{"formula": "a-SiO2 with a free-OH surface coverage of 1.4 groups/nm²", "case": "etch step (*O)3Si(OH) + HF(g) + NH3(g) → (*O)2SiF(OH) + *OH + NH3(g) (HF breaking the Si-O back bond, with NH3 as the proton's relay), Si site, reactant r(Si-O) = 1.62, 1.64, 1.64, 1.66 Å, rupture of the 1.66 Å bond, A_cell = 1.45 nm²", "xc": "HSE06-D3(BJ)//r2SCAN+rVV10 with a ωB97M-V cluster correction", "remark": "r2SCAN+rVV10 missed its lab check on barriers; a higher saddle may lie on the way; one patch of a glass that a learned potential made; one site of one small amorphous model; the barrier may be largely the molecule's release from another site; the saddle may be that of another motion; the surface is metastable, as it has a lower form", "intrinsic activation barrier (referenced to the adsorbed reactants) [eV]": 1.19, "relative TS energy (separated reactants = 0) [eV]": -0.81, "reverse barrier from the adsorbed products [eV]": 1.99}